Simulation summary

Calculations on an O vacancy near the interface of SiO2 on Si3N4 (model 2) (0.6 Å from interface 1 in a-SiO2, coordinated by 2 Si) with HISS (remark: one site in one model; shallow levels aren't counted) yield a stable charge state q at EF = EV (amorphous Si3N4) of 2 e and an equilibrium defect charge in the n-type limit, EF = EC of amorphous Si3N4 of -1 e.
With one-shot HSE06 on r2SCAN+rVV10 orbitals and geometries, we obtain for a free-standing (111) film of 6 cation layers cut from monoclinic (P21/c) ZrO2 (bare, doped with 2 Al for Zr and 1 O vacancy per 49 Å² cell, dopants in the middle layers) (remark: not checked against measurements) an Al solution energy referenced to α-Al2O3 and m-ZrO2 of 1.483 eV per Al.